Computed values

With DFT (PBEsol), we obtain for ZrSnSe2Te2 (P2/m) (on the lattice of ZrPtSe2Te2) a calculated bandgap energy of 0.00 eV.